{"compound": "gaseous In(hfac)", "system": "name: (hexafluoroacetylacetonato)indium", "method": "binary-encounter-Bethe (BEB) theory on Hartree-Fock orbitals with an ωB97M-V threshold", "remark": "not checked against measurements", "electron-impact ionization rate coefficient (Maxwellian electrons, kT = 2 eV) [m³/s]": 2.8e-16, "electron-impact ionization rate coefficient (Maxwellian electrons, kT = 3 eV) [m³/s]": 2.2e-15, "electron-impact ionization rate coefficient (Maxwellian electrons, kT = 5 eV) [m³/s]": 1.5e-14, "electron-impact ionization rate coefficient (Maxwellian electrons, kT = 10 eV) [m³/s]": 8.9e-14}
{"compound": "gaseous B(NHMe)3", "system": "name: tris(methylamino)borane", "method": "binary-encounter-Bethe (BEB) theory on Hartree-Fock orbitals with an ωB97M-V threshold", "remark": "not checked against measurements", "electron-impact ionization rate coefficient (Maxwellian electrons, kT = 2 eV) [m³/s]": 7.1e-16, "electron-impact ionization rate coefficient (Maxwellian electrons, kT = 3 eV) [m³/s]": 4.4e-15, "electron-impact ionization rate coefficient (Maxwellian electrons, kT = 5 eV) [m³/s]": 2.5e-14, "electron-impact ionization rate coefficient (Maxwellian electrons, kT = 10 eV) [m³/s]": 1.2e-13}